Compound	Symmetry	Functional	Bulk elastic modulus [GPa]
ScTiPd4Al2	P4/mmm	DFT-r2SCAN	155
calcium manganese ruthenium germanide CaMnRuGe2	I-4m2	DFT-r2SCAN	96
zinc scandium rhodium oxide ZnScRhO4	Imma	DFT-r2SCAN	180
nickel cobalt telluride NiCoTe6	R-3	DFT-r2SCAN	69
intermetallic Cu5Au4Al	P-1	DFT-r2SCAN	154
C2H4K2N2O5	P21/c	r2SCAN+rVV10	25
intermetallic Zr2CuAu	P4mm	DFT-r2SCAN	131
intermetallic Ca3Pt2Ga2	Pbcm	DFT-r2SCAN	68
intermetallic Sc4MgRh3	P4/mmm	DFT-r2SCAN	113
pyroxene-type BiGaO3	-	DFT-r2SCAN	94
bismuth indium sulfide BiInS2	P21/m	r2SCAN+rVV10	48
intermetallic FeCoAl2	P4/mmm	DFT-r2SCAN	126
gadolinium molybdenum oxide Gd5Mo2O12	P1	r2SCAN+U	153
Ca4ZnO5	I4	DFT-r2SCAN	117
intermetallic ZrNiBi	Cmcm	r2SCAN+rVV10	56
Ca4InGeN2	Amm2	DFT-r2SCAN	55
Sr2MgGa7	P-4m2	DFT-r2SCAN	54
La4PNTe2	P2/m	r2SCAN+rVV10	75
C7H4N2O2Se	P21	r2SCAN+rVV10	14
CuZnAs2O7	P21/c	DFT-r2SCAN	110
C2H3N	Cmc21	r2SCAN+rVV10	12
intermetallic Tm5Pd2In4	Pbam	DFT-r2SCAN	77
CaLaPt	P4/mmm	DFT-r2SCAN	51
intermetallic Pd2NbIn	P4/mmm	DFT-r2SCAN	165